DFT results

According to HSE06 ΔSCF on r2SCAN+rVV10 geometries, a surface Ti atom (bonded to 4 O, and to 2 O of the adsorbate; 1.4 Å below the adsorbate-free surface's top heavy atom) beside the adsorbed product of the step OH* + H2O2 → OOH* + H2O on surface-hydroxylated anatase TiO2(001) (4.7 OH_t/nm²) (adsorption density 0.78 nm⁻²) (remark: the real surface's full reconstruction is left out; its calibration, in a metal, may not carry over; the product may have lower forms; less sure for a transition metal in a compound) has a Ti 2p3/2 binding energy (referenced to the vacuum level of the adsorbate-free surface, calibrated to one measured line) of 463.36 eV.
According to PBEsol ΔSCF on r2SCAN+rVV10 geometries, a surface Ti atom (bonded to 5 N, and to Br of the adsorbate; level with the adsorbate-free surface's top heavy atom; one of 4 alike) beside intact adsorbed SiBr4 on pristine TiN(100) (adsorption density 0.86 nm⁻²) (remark: its lab check passed, but had no case like this; partly dissociated, with a bond stretched by over 18%; its calibration, in a metal, may not carry over; at best metastable, as a reacted form is lower) has a Ti 2p3/2 core-level binding energy (CLBE, Fermi-level reference, aligned to one measured peak) of 454.90 eV.
At the r2SCAN ΔSCF on r2SCAN+rVV10 geometries level, a surface Ti atom (bonded to 8 Si, and to Cl of the adsorbate; 0.1 Å above the adsorbate-free surface's top heavy atom; one of 2 alike) beside reacted SOCl2 (split into S (on Si and Ti), O (on Si and Ti) and 2 × Cl (on Ti)) on bare C54-TiSi2(001) (coverage 0.64 per nm²) (remark: its lab check passed, but had no case like this; the thin slab distorts; the surface is metastable, as it has a lower form; its calibration, in a metal, may not carry over; other products may be lower) shows a Ti 2p3/2 core-level binding energy (CLBE, Fermi-level reference, aligned to one measured peak) of 454.22 eV.